DFT results

AlN with dual cation substitution by Zn (16.7%) and Ti (16.7%) in the layered-hexagonal (h-BN-type) phase, layers held planar, on a wurtzite-phase (0001) template at 0% epitaxial strain, single quasirandom Al₃₂Zn₈Ti₈N₄₈ supercell
functional: r2SCAN+rVV10
remark: not checked against measurements
energy relative to the wurtzite film: 327.9 meV per formula unit

layered hexagonal (held flat) AlN with Ca on 16.7% of the cation sites and Zr on 16.7% of the cation sites, clamped to the wurtzite phase's (0001) plane at 0% biaxial strain, one quasi-random Al32Ca8Zr8N48 cell
functional: LDA
remark: not checked against measurements
energy relative to the wurtzite film: 261.2 meV per formula unit

layered hexagonal (held flat) AlN with Zn on 8.33% of the cation sites and Hf on 8.33% of the cation sites, clamped to the wurtzite phase's (0001) plane at -3% biaxial strain, one quasi-random Al40Zn4Hf4N48 cell
functional: r2SCAN+rVV10
remark: not checked against measurements
energy relative to the wurtzite film: 590.6 meV per formula unit

GaN with dual cation substitution by Zn (8.33%) and Hf (8.33%) in the layered-hexagonal (h-BN-type) phase, layers held planar, on a wurtzite-phase (0001) template at -2% epitaxial strain, single quasirandom Ga₄₀Zn₄Hf₄N₄₈ supercell
functional: LDA
remark: not checked against measurements
energy relative to the wurtzite film: 559.2 meV per formula unit

AlN with dual cation substitution by Zn (16.7%) and Zr (16.7%) in the layered-hexagonal (h-BN-type) phase, layers held planar, on a wurtzite-phase (0001) template at +2% epitaxial strain, single quasirandom Al₃₂Zn₈Zr₈N₄₈ supercell
functional: r2SCAN
remark: not checked against measurements
energy relative to the wurtzite film: 206.8 meV per formula unit

AlN with dual cation substitution by Ca (16.7%) and Si (16.7%) in the layered-hexagonal (h-BN-type) phase, layers held planar, on a wurtzite-phase (0001) template at +2% epitaxial strain, single quasirandom Al₃₂Ca₈Si₈N₄₈ supercell
functional: r2SCAN+rVV10
remark: not checked against measurements
energy relative to the wurtzite film: 367.9 meV per formula unit

AlN with dual cation substitution by Zn (8.33%) and Ti (8.33%) in the layered-hexagonal (h-BN-type) phase, layers held planar, on a wurtzite-phase (0001) template at -2% epitaxial strain, single quasirandom Al₄₀Zn₄Ti₄N₄₈ supercell
functional: HSE06 on r2SCAN+rVV10 geometries
remark: not checked against measurements
energy relative to the wurtzite film: 507.0 meV per formula unit

AlN with dual cation substitution by Mg (25%) and Ta (12.5%) in the layered-hexagonal (h-BN-type) phase, layers held planar, on a wurtzite-phase (0001) template at -3% epitaxial strain, single quasirandom Al₃₀Mg₁₂Ta₆N₄₈ supercell
functional: LDA
remark: not checked against measurements
energy relative to the wurtzite film: 424.8 meV per formula unit

AlN with dual cation substitution by Mg (8.33%) and Ti (8.33%) in the layered-hexagonal (h-BN-type) phase, layers held planar, on a wurtzite-phase (0001) template at +1% epitaxial strain, single quasirandom Al₄₀Mg₄Ti₄N₄₈ supercell
functional: r2SCAN
remark: not checked against measurements
energy relative to the wurtzite film: 256.1 meV per formula unit

GaN with dual cation substitution by Ca (16.7%) and Hf (16.7%) in the layered-hexagonal (h-BN-type) phase, layers held planar, on a wurtzite-phase (0001) template at +2% epitaxial strain, single quasirandom Ga₃₂Ca₈Hf₈N₄₈ supercell
functional: r2SCAN+rVV10
remark: not checked against measurements
energy relative to the wurtzite film: 250.2 meV per formula unit

AlN:Si with compensating cation vacancies, layered hexagonal with the layers fixed flat, cation-site fractions 6.25% Si and 2.08% vacant, on a wurtzite-phase (0001) template at +1% epitaxial strain, single quasirandom Al₄₄Si₃N₄₈ supercell
functional: r2SCAN
remark: not checked against measurements
energy relative to the wurtzite film: 344.0 meV per formula unit